| Formula | Symmetry | Case | Functional | Remark | Surface formation energy [J m⁻²] |
|---|---|---|---|---|---|
| trigonal CN3Nb3W(11-20) | P3m1, no. 156 | 4.4 Å film | HSE12s | doubtful: it includes the strain energy of another functional's geometry | 3.57 |
| monoclinic Ba2Nb2O7(110) | C2/m, no. 12 | 12.4 Å film | MACE-MPA-0 (machine-learned potential) | - | 0.46 |
| hexagonal CoGeNb(11-20) | P63mc, no. 186 | 4.0 Å film | MACE-MPA-0 (machine-learned potential) | - | 1.94 |
| tetragonal AuIn3Ti4(110) | P4/mmm, no. 123 | 6.2 Å film | HSE06 hybrid DFT | doubtful: it includes the strain energy of another functional's geometry | 1.45 |
| hexagonal Rh3Ru(0001) | P63/mmc, no. 194 | 4.3 Å film | GAM | doubtful: it includes the strain energy of another functional's geometry | 2.06 |
| trigonal AuBiIn(11-20) | P3m1, no. 156 | 4.7 Å film | DFT (PBEsol) | - | 0.59 |
| tetragonal Co3Mn4Ni(110) | P4/mmm, no. 123 | 4.0 Å film | HSE06 hybrid DFT | doubtful: it includes the strain energy of another functional's geometry | 1.40 |
| trigonal Cl6HgRbTl(11-20) | P312, no. 149 | 13.6 Å film | DFT (PBEsol) | - | 0.10 |
| tetragonal CaMnRuSi2(100) | I-4m2, no. 119 | 6.0 Å film | HISS | doubtful: it includes the strain energy of another functional's geometry | 1.61 |
| LaMnRuP2 | I-4m2 | (100) surface, 4.0 Å film | HSE06 hybrid DFT | doubtful: it includes the strain energy of another functional's geometry | 1.25 |
| tetragonal CuMg3Sc4(110) | P4/mmm, no. 123 | 6.9 Å film | DFT (PBEsol) | - | 1.21 |
| rutile O2Ru(110) | - | 15.8 Å film | DFT (PBEsol) | - | 1.33 |
| Sc3ZnAl2 | P4/mmm | (110) surface, 9.3 Å film | HISS | doubtful: it includes the strain energy of another functional's geometry | 1.43 |
| tetragonal Al2Co2Cu(110) | I4/mmm, no. 139 | 8.0 Å film | rMS-RPBEl | doubtful: it includes the strain energy of another functional's geometry | 1.65 |
| Cd2STe | Pmc21 | (010) surface, 22.5 Å film | DFT (PBEsol) | - | 0.27 |
| ScTi3In3 | P63/m | (0001) surface, 9.4 Å film | HSE06 hybrid DFT | doubtful: it includes the strain energy of another functional's geometry | 1.24 |
| rhombohedral C2HfTaV(11-20) | R3m, no. 160 | 9.3 Å film | r²SCAN+D3(BJ)-ATM | - | 3.46 |
| tetragonal Ge2MoZr2(100) | P4/mbm, no. 127 | 13.6 Å film | HSE06 hybrid DFT | doubtful: it includes the strain energy of another functional's geometry | 2.49 |
| monoclinic N5Nb2Zr3(100) | C2/m, no. 12 | 13.8 Å film | r²SCAN+D3(BJ)-ATM+SOC | doubtful: it includes the strain energy of another functional's geometry | 2.80 |
| tetragonal AuGaSe2(101) | P42/m, no. 84 | 8.8 Å film | DFT-LDA | doubtful: it includes the strain energy of another functional's geometry | 0.31 |
| tetragonal CoGeIrTi(100) | I-4m2, no. 119 | 5.8 Å film | SevenNet-l3i5 (machine-learned potential) | - | 1.61 |
| monoclinic Se6SnSr5(010) | C2/m, no. 12 | 13.1 Å film | r2SCAN meta-GGA | - | 0.73 |
| YScZnIn | F-43m | (110) surface, 10.0 Å film | HSE06 hybrid DFT | doubtful: it includes the strain energy of another functional's geometry | 1.13 |
| monoclinic AlGa2Sr2(010) | C2/m, no. 12 | 4.6 Å film | MACE-MPA-0 (machine-learned potential) | - | 0.57 |